DFT results

We ran rev-vdW-DF2 on the reaction Ru(C2H5)Cp(CO)2* → Ru(cyclo[CCHCHCHCH])(C2H5)(CO)2* + H* on Ru(0001) precovered with 10.1 O per nm² (1.59 nm² cell) (remark: this method missed its lab check on clean surfaces' barriers; it binds differently on the clean surface) and found that its ΔE_TS relative to the clean surface (gas-phase reference for both) is 2.63 eV. We ran rev-vdW-DF2 on the reaction Mo((CH3)3CN)2(N(CH3)2)2* → Mo(CH3C(CH2)(CH3)N)((CH3)3CN)(N(CH3)2)2* + H* on Mo(110) precovered with 9.1 NH per nm² (1.75 nm² cell) (remark: this method missed its lab check on clean surfaces' barriers; the layer rearranges into a higher form than its reference, and a lower one may exist; getting through the layer probably has a higher barrier; it binds differently on the clean surface) and found that its ΔE_TS relative to the clean surface (gas-phase reference for both) is 3.34 eV.